DFT results

(11-20) NbW2CN2 surface (P-6m2), film 4.3 angstroms in thickness by LDA => density of states within about 0.2 eV of the Fermi level 0.730 states/eV per atom
HfZrN (Pmn21), (100) surface, 6.5 Å film by PBEsol => density of states within about 0.2 eV of the Fermi level 0.904 states/eV per atom